* ThGa₃ in No. 194, (101̄0) surface plane: r²SCAN surface energy γ 1.19 J/m2
* NiSeO₄ in No. 63, start: HSE06: G0W0 from HSE06 HSE06+G0W0 band gap 5.67 eV, minimum direct quasiparticle gap within a single spin channel (G_0W_0, HSE06 starting point) 6.06 eV, spin splitting of the conduction band edge (HSE06+G0W0) 0.00 eV, exchange splitting of the valence band maximum from G0W0 on top of HSE06 0.00 eV
* CaMgTe₂ in No. 166: HSE calculated band-gap energy 2.39 eV
* Li₁₃InNb₁₄O₂₈ in No. 146: r²SCAN ΔH_f -2.48 eV per atom